At the r2SCAN level, WPt4 (I4/m) (-1.2% biaxial strain in the (110) plane) shows a DOS within ~0.2 eV of E_F of 0.782 states/eV per atom, a strain energy per atom of 5.591 meV/atom and a mean in-plane stress (negative in compression) of -5.071 GPa.
At the LDA level, PtFeCo6 (Cmmm) shows a DOS within ~0.2 eV of E_F of 1.207 states/eV per atom, a spin polarization near the Fermi level of -53.31 % and a maximum local spin moment of 2.508 μB.